Simulation summary

[DFT (PBEsol)] O diffusion along the symmetric tilt grain boundary of hcp Ru with boundary plane (112̄1) and tilt axis [11̄00] (remark: the same calculation in r2SCAN missed its lab check): diffusion activation energy along [11̄00], including any defect formation = 0.95 eV, diffusion activation energy along [112̄6̄], including any defect formation = 0.95 eV, activation energy in the easiest direction minus the bulk value = -0.08 eV, segregation-corrected activation energy difference, Q_gb + E_seg − Q_bulk (easiest direction) = -0.72 eV
[DFT (PBEsol)] Mo lattice self-diffusion (remark: the same calculation in r2SCAN missed its lab check): sum of migration energy and any defect formation energy = 4.23 eV
[DFT (PBEsol)] nickel grain-boundary diffusion along the CSL Σ5 (210)[001] symmetric tilt boundary in face-centred cubic aluminum (remark: the same calculation in r2SCAN missed its lab check): diffusion activation energy along [001], including any defect formation = 1.07 eV, diffusion activation energy along [12̄0], including any defect formation = 1.15 eV, activation energy in the easiest direction minus the bulk value = -0.56 eV, segregation-corrected activation energy difference, Q_gb + E_seg − Q_bulk (easiest direction) = -1.55 eV
[RPBE] chromium impurity diffusion along the Σ7 [1̄11](321) STGB of FCC gold (remark: the same calculation in r2SCAN missed its lab check; may depend on the cell's width): diffusion activation energy along [14̄5], including any defect formation = 0.80 eV, activation energy in the easiest direction minus the bulk value = -0.37 eV, segregation-corrected activation energy difference, Q_gb + E_seg − Q_bulk (easiest direction) = -0.38 eV
[r2SCAN meta-GGA] Mn diffusion along the Σ5 (210)[001] symmetric tilt grain boundary in fcc Cu (remark: this method missed its lab check): diffusion activation energy along [001], including any defect formation = 1.12 eV, diffusion activation energy along [12̄0], including any defect formation = 1.12 eV, activation energy in the easiest direction minus the bulk value = -0.76 eV, segregation-corrected activation energy difference, Q_gb + E_seg − Q_bulk (easiest direction) = -1.07 eV
[RPBE] hydrogen diffusion in bulk face-centered cubic rhodium (remark: the same calculation in r2SCAN missed its lab check): sum of migration energy and any defect formation energy = 0.37 eV
[RPBE] Ag self-diffusion along the Σ11 (113)[1-10] symmetric tilt grain boundary in fcc Ag (remark: the same calculation in r2SCAN missed its lab check): diffusion activation energy along [11̄0], including any defect formation = 0.75 eV, diffusion activation energy along [332̄], including any defect formation = 1.08 eV